First-principles data

With r2SCAN+D3(BJ)-ATM, we obtain for LiCuSc2Se4 (No. 121) (shear strain of +5.4% between the [100] and [001] directions) a total energy per atom referenced to zero strain of 3.263 meV atom⁻¹ and a shear stress of 0.789 GPa.
With DFT-r2SCAN, we obtain for KLaS2 (No. 166) (under uniaxial strain of -1.5% in the [1-100] direction) a total energy per atom referenced to zero strain of 1.447 meV atom⁻¹ and a uniaxial stress σ (positive in tension) of -1.047 GPa.
Calculations on wurtzite MgSe (P63mc) (+1.5% biaxial strain in the (11-20) plane) with PET-OMat-S (machine-learned potential) yield a total energy per atom referenced to zero strain of 2.568 meV atom⁻¹ and a mean biaxial stress (tension positive) of 1.027 GPa.
Calculations on orthorhombic tridymite (SiO2) (No. 20) (under uniaxial strain of +0.8% in the [100] direction) with DFT-PBEsol yield a total energy per atom referenced to zero strain of 0.165 meV atom⁻¹ and a uniaxial stress σ (positive in tension) of 0.450 GPa.
Calculations on Ni3InSn2 (P6/mmm) (-3% biaxial strain in the (0001) plane) with PET-OMat-S (machine-learned potential) yield a total energy per atom referenced to zero strain of 25.11 meV atom⁻¹ and a mean biaxial stress (tension positive) of -8.119 GPa.
Calculations on Ag2ZnSiS4 (No. 7) (under biaxial strain of +3% in the (010) plane, other dimensions fixed) with DFT (LDA) yield a total energy per atom referenced to zero strain of 19.04 meV atom⁻¹ and a mean biaxial stress (tension positive) of 4.818 GPa.
With DFT-PBEsol, we obtain for AgGa3As2Se2 (No. 115) ((110) biaxial strain, ε = -1.2%) a total energy per atom referenced to zero strain of 1.684 meV atom⁻¹ and a mean biaxial stress (tension positive) of -0.999 GPa.
Calculations on MgZn3Te4 (No. 215) ((110) biaxial strain, ε = -1.5%) with MACE-MPA-0+D3(BJ) (machine-learned potential) yield a total energy per atom referenced to zero strain of 3.282 meV atom⁻¹ and a mean biaxial stress (tension positive) of -1.166 GPa.